Computed values

- orthorhombic Zr2MoGe6 (zirconium molybdenum germanide) (C222, orthorhombic), Mo_{Zr}[0], 36-atom supercell: r²SCAN density of states within about 0.4 eV of the Fermi level 0.329 states/eV per atom
- tetragonal RbAgBr3 (rubidium silver bromide) (I4/m, tetragonal), V_{Br}[0] (4-fold site), 30-atom supercell: HSE density of states within about 0.4 eV of the Fermi level 0.228 states/eV per atom
- monoclinic intermetallic La2ZnCd2Ga2 (Cm, monoclinic): GGA-PBEsol density of states within about 0.4 eV of the Fermi level 0.610 states/eV per atom, shear modulus (Hill average) 31.42 GPa, Young's modulus (Hill average) 81.17 GPa, energy of mixing from La2Zn3Ga2 and La2Cd3Ga2 in the C2/m structure -4.191 meV/atom, Poisson's ratio (Hill average) 0.292, longitudinal speed of sound in a polycrystal 3.804 km/s
- TiMoS2Te2 (P-6m2), neutral S vacancy, 24-atom cell: rev-vdW-DF2 density of states within about 0.4 eV of the Fermi level 0.508 states/eV per atom, net spin moment of the cell 0.005 μB, largest spin moment on one atom 0.001 μB
- Chevrel-phase LaMo6Se8: GGA-PBEsol density of states within about 0.4 eV of the Fermi level 0.340 states/eV per atom
- MoIr2Co (I4/mmm), neutral H interstitial, 32-atom cell: r²SCAN density of states within about 0.4 eV of the Fermi level 0.618 states/eV per atom, spin polarisation near the Fermi level -16.15 %, net spin moment of the cell 14.66 μB, largest spin moment on one atom 1.779 μB
- 1T-PtSe2 (P-3m1, trigonal), In_{Pt}, substituted fraction x = 1/9: DFT-LDA density of states within about 0.4 eV of the Fermi level 0.277 states/eV per atom
- hexagonal Pt2Si3 (platinum silicide) (P6_3/mmc, hexagonal), Bi_{Si} (6-fold site), 4.17% Bi-doped: GGA-PBEsol density of states within about 0.4 eV of the Fermi level 0.314 states/eV per atom